Simulation summary

an Au2 La1(110) slab (Imma, #74) (film 9.8 angstroms in thickness) was studied in r²SCAN, where its mean NN distance equals 2.873 Å, its distance between the top and bottom atomic planes of the slab equals 9.264 Å and its shortest nearest-neighbor distance equals 2.754 Å. an Al1 In1 Te3(010) slab (Cc, #9) (film 19.3 angstroms in thickness) was studied in HSE, where its mean NN distance equals 2.617 Å, its distance between the top and bottom atomic planes of the slab equals 18.15 Å and its shortest nearest-neighbor distance equals 2.511 Å.